Computed values

Within r²SCAN+rVV10, alpha-ZrNCl is found to have a lowest zone-center optical phonon frequency of 81 cm^-1, a highest optical phonon frequency for q → 0 including the nonanalytic term of 725 cm^-1 and a minimum eigenvalue of the static dielectric tensor of 4.55. Sr2H2IBr (P4mm) was studied in r²SCAN+rVV10, where its lowest zone-center optical phonon frequency equals 74 cm^-1, its highest optical phonon frequency for q → 0 including the nonanalytic term equals 1024 cm^-1 and its average frequency ω_avg of the polar lattice vibrations equals 109 cm^-1. Li7Ba2Pd (R3m) was studied in PBEsol, where its lowest zone-center optical phonon frequency equals 23 cm^-1, its highest Γ-point phonon frequency without LO–TO splitting equals 374 cm^-1 and its frequency ω for in-phase motion of barium and its periodic copies equals 49 cm^-1. Within r²SCAN+rVV10, KGeI3 (Pnma) is found to have a lowest zone-center optical phonon frequency of 17 cm^-1, a highest optical phonon frequency for q → 0 including the nonanalytic term of 176 cm^-1 and an average frequency ω_avg of the polar lattice vibrations of 32 cm^-1. Within r²SCAN+rVV10, B2TeSe4 (I4/m) is found to have a lowest zone-center optical phonon frequency of 99 cm^-1 and a highest optical phonon frequency for q → 0 including the nonanalytic term of 713 cm^-1. PdBrF (P2/c) was studied in r²SCAN+rVV10, where its lowest zone-center optical phonon frequency equals 61 cm^-1 and its highest optical phonon frequency for q → 0 including the nonanalytic term equals 569 cm^-1. Within r²SCAN+rVV10, matlockite-type BiOCl is found to have a lowest zone-center optical phonon frequency of 70 cm^-1, a highest optical phonon frequency for q → 0 including the nonanalytic term of 542 cm^-1 and a minimum eigenvalue of the static dielectric tensor of 11.60. Within r²SCAN+rVV10, ZnIBr2Cl (C2/c) is found to have a lowest zone-center optical phonon frequency of 19 cm^-1 and a highest optical phonon frequency for q → 0 including the nonanalytic term of 307 cm^-1. Within r²SCAN+D4, NdSBr (P21/c) is found to have a lowest zone-center optical phonon frequency of 43 cm^-1, a highest optical phonon frequency for q → 0 including the nonanalytic term of 339 cm^-1 and a minimum eigenvalue of the static dielectric tensor of 8.93. RhReAs2Te2 (Pc) was studied in r²SCAN+rVV10, where its lowest zone-center optical phonon frequency equals 93 cm^-1 and its highest optical phonon frequency for q → 0 including the nonanalytic term equals 307 cm^-1. Within r²SCAN+rVV10, ThSbN (I4/mmm) is found to have a lowest zone-center optical phonon frequency of -84 cm^-1 and a highest Γ-point phonon frequency without LO–TO splitting of 484 cm^-1. LiAsTe2 (R-3m) was studied in r²SCAN+rVV10, where its lowest zone-center optical phonon frequency equals -22 cm^-1 and its highest optical phonon frequency for q → 0 including the nonanalytic term equals 298 cm^-1. Within r²SCAN+rVV10, BaAl2Te4 (I422) is found to have a lowest zone-center optical phonon frequency of 29 cm^-1 and a highest optical phonon frequency for q → 0 including the nonanalytic term of 353 cm^-1. defect chalcopyrite HgGa2S4 was studied in r²SCAN+rVV10, where its lowest zone-center optical phonon frequency equals 57 cm^-1 and its highest optical phonon frequency for q → 0 including the nonanalytic term equals 392 cm^-1. Within r²SCAN+rVV10, NaAs4O6Cl (C2/m) is found to have a lowest zone-center optical phonon frequency of 19 cm^-1 and a highest optical phonon frequency for q → 0 including the nonanalytic term of 814 cm^-1. Within r²SCAN+rVV10, BaLa2S4 (I-42d) is found to have a lowest zone-center optical phonon frequency of 77 cm^-1 and a highest optical phonon frequency for q → 0 including the nonanalytic term of 304 cm^-1.